Calculated properties

PBE predicts that monoclinic YNi2B2 in #15 has a shear modulus of 69 GPa and a Young's modulus of 181 GPa.

r2SCAN predicts that YAlO3 in Pnma has a shear modulus of 125.4 GPa and a Young's modulus of 314 GPa.

PBE gives cubic TiF3 in #221 a shear modulus of 44 GPa and a Young's modulus of 116 GPa.

r2SCAN predicts that Hf2Ru2Rh4B in I4/mmm has a shear modulus of 128 GPa and a Young's modulus of 329 GPa.

PBE predicts that tetragonal Y2Ir3PtGa4 in #115 has a shear modulus of 31.5 GPa and a Young's modulus of 88 GPa.

r2SCAN gives hexagonal WMo2C3 in #189 a shear modulus of 268 GPa and a Young's modulus of 649 GPa.

r2SCAN gives NbRhAs in Pnma a shear modulus of 69 GPa and a Young's modulus of 187 GPa.

PBE predicts that Sc6FeSb2 in P-62m has a shear modulus of 45 GPa and a Young's modulus of 113 GPa.

r2SCAN+rVV10 predicts that monoclinic CsCu2AuTe2 in #12 has a shear modulus of 16 GPa and a Young's modulus of 42 GPa.

PBE gives trigonal Ti3MoC2Se2 in #156 a shear modulus of 90 GPa and a Young's modulus of 227 GPa.

r2SCAN+U gives monoclinic Al2VO4(AsO4) in #5 a shear modulus of 21.2 GPa and a Young's modulus of 34.1 GPa.

r2SCAN+rVV10 predicts that triclinic Cd3Sb2 in #2 has a shear modulus of 16 GPa and a Young's modulus of 41 GPa.